[optB86b-vdW] Mo₆BaKTe₆ (P6̄, No. 174) (remark: doubtful): electronic density of states near the Fermi level (within about 0.4 eV) = 0.352 states/eV per atom
[PBEsol] ZnCu₁₄Mn (Amm2, No. 38), neutral V(Cu) (site 6 of 7), supercell of 48 atoms: electronic density of states near the Fermi level (within about 0.4 eV) = 0.418 states/eV per atom, spin polarization ratio near the Fermi energy = -27.31 %, total magnetic moment per cell = 11.56 μ_B, largest local spin magnetic moment μ_spin = 3.487 μ_B
[PBEsol] Cu₃MoTe₄ (P4̄3m, No. 215), I(Te), site fraction 1/16: electronic density of states near the Fermi level (within about 0.4 eV) = 0.690 states/eV per atom
[LDA] Y2ZnSn (P-1), In substituting for Sn, 1 in 8: electronic density of states near the Fermi level (within about 0.4 eV) = 0.973 states/eV per atom
[rVV10] MoNb₂SnS₈ (P3m1, No. 156), Ta(Nb) (site 2 of 2), site fraction 1/6: electronic density of states near the Fermi level (within about 0.4 eV) = 0.409 states/eV per atom, spin polarization ratio near the Fermi energy = -3.69 %, largest local spin magnetic moment μ_spin = 0.219 μ_B
[LDA] CuPtTi₂ (P4/mmm, No. 123), neutral Cᵢ, supercell of 32 atoms: electronic density of states near the Fermi level (within about 0.4 eV) = 1.034 states/eV per atom
[HSE06] SrCu2O3 (Cmmm), F substituting for O (3-fold site), 1 in 18: electronic density of states near the Fermi level (within about 0.4 eV) = 0.234 states/eV per atom
[HSE06] AlCo₂Si₂ (P3̄m1, No. 164), In(Co), site fraction 1/12: electronic density of states near the Fermi level (within about 0.4 eV) = 0.148 states/eV per atom
[HISS] AlGa₄Rh (I4/mcm, No. 140): electronic density of states near the Fermi level (within about 0.4 eV) = 0.278 states/eV per atom, isotropic shear modulus μ (Hill approximation) = 36.28 GPa, E_Hill = 97.78 GPa, second-order elastic constant C11 = 165.4 GPa, second-order elastic constant C12 = 49.03 GPa, second-order elastic constant C13 = 82.90 GPa
[PBEsol] Pt₇Ir (Fm3̄m, No. 225), neutral V(Ir), supercell of 32 atoms: electronic density of states near the Fermi level (within about 0.4 eV) = 1.517 states/eV per atom
[r2SCAN+SOC] AgAu₅Ba₈ (I4̄, No. 82), neutral Ag(Au) (site 1 of 2), supercell of 28 atoms: electronic density of states near the Fermi level (within about 0.4 eV) = 0.772 states/eV per atom
[SOGGA] Pd₆Sr₂BSi (R3̄m, No. 166), Ba(Sr), site fraction 1/8: electronic density of states near the Fermi level (within about 0.4 eV) = 0.391 states/eV per atom
[rev-vdW-DF2] YSc2Pd4Zn (R-3m): electronic density of states near the Fermi level (within about 0.4 eV) = 0.629 states/eV per atom
[LDA (VWN)] AgPt (Pmmn, No. 59), Pb(Ag), site fraction 1/16: electronic density of states near the Fermi level (within about 0.4 eV) = 0.464 states/eV per atom
[LDA] Cu₄AuZr (F4̄3m, No. 216), neutral Au(Cu), supercell of 24 atoms: electronic density of states near the Fermi level (within about 0.4 eV) = 0.442 states/eV per atom
[LDA] SbNbSe₄ (C2/m, No. 12): electronic density of states near the Fermi level (within about 0.4 eV) = 0.315 states/eV per atom
[HSE06] Ta₄SiSe₈ (F4̄3m, No. 216): electronic density of states near the Fermi level (within about 0.4 eV) = 0.494 states/eV per atom
[r2SCAN] RhTa₂C (R3̄m, No. 166), vanadium on the Ta site, site fraction 1/14: electronic density of states near the Fermi level (within about 0.4 eV) = 0.529 states/eV per atom
[rev-vdW-DF2] In₇Pd₃ (Im3̄m, No. 229): electronic density of states near the Fermi level (within about 0.4 eV) = 0.236 states/eV per atom
[HSE06] beta-CuPd, Na(Pd), site fraction 1/16 (remark: doubtful: the average over energy may be far from the value at the Fermi level itself, and can even change the other way): electronic density of states near the Fermi level (within about 0.4 eV) = 0.221 states/eV per atom
[PBEsol] Al₂Cu₃NiHf₂ (P3m1, No. 156), Sc(Hf) (14-fold site), site fraction 1/8: electronic density of states near the Fermi level (within about 0.4 eV) = 0.452 states/eV per atom
[r2SCAN] Mg6YAg4 (P-6m2), Li substituting for Mg (4-fold site), 1 in 18: electronic density of states near the Fermi level (within about 0.4 eV) = 0.401 states/eV per atom
[r2SCAN] ScAs (P63/mmc), Ti substituting for Sc, 1 in 16: electronic density of states near the Fermi level (within about 0.4 eV) = 0.238 states/eV per atom
[HISS] Rh₈La₃Sr (R3m, No. 160), neutral Sr(La) (next to 1 La, 12 Rh and 3 Sr), supercell of 36 atoms: electronic density of states near the Fermi level (within about 0.4 eV) = 0.446 states/eV per atom
[r2SCAN] VTa₉Ge₆ (Amm2, No. 38), neutral Ta(Ge) (site 1 of 4), supercell of 32 atoms: electronic density of states near the Fermi level (within about 0.4 eV) = 0.565 states/eV per atom
[r2SCAN] Nb5Ir7 (Pmm2): electronic density of states near the Fermi level (within about 0.4 eV) = 0.762 states/eV per atom
[optB86b-vdW] CuIr₉V₂ (P4/mmm, No. 123): electronic density of states near the Fermi level (within about 0.4 eV) = 0.814 states/eV per atom
[AM05] Hf₅BN₄ (I4/m, No. 87): electronic density of states near the Fermi level (within about 0.4 eV) = 0.246 states/eV per atom
[BLYP] B2 FeCo (Pm3̄m, No. 221): electronic density of states near the Fermi level (within about 0.4 eV) = 0.925 states/eV per atom, spin polarization ratio near the Fermi energy = -68.32 %, largest local spin magnetic moment μ_spin = 2.644 μ_B [experiment: ordered moment 2.9 μB (for Fe, ordered alloy, neutron diffraction and magnetometer)]
[HISS] Ni₄PtFe₃ (R3̄m, No. 166), neutral V(Fe), supercell of 32 atoms (remark: doubtful: the cells may be in different spin or electronic states, so their differences needn't come from the stated change): electronic density of states near the Fermi level (within about 0.4 eV) = 0.209 states/eV per atom, spin polarization ratio near the Fermi energy = -22.00 %, total magnetic moment per cell = 49.95 μ_B, largest local spin magnetic moment μ_spin = 3.405 μ_B
[TM] V5Sn (Cmmm): electronic density of states near the Fermi level (within about 0.4 eV) = 0.959 states/eV per atom
[HSE06] Mo₂Sn₂S₇Te (Cm, No. 8), N(S) (site 4 of 5), site fraction 1/28: electronic density of states near the Fermi level (within about 0.4 eV) = 0.189 states/eV per atom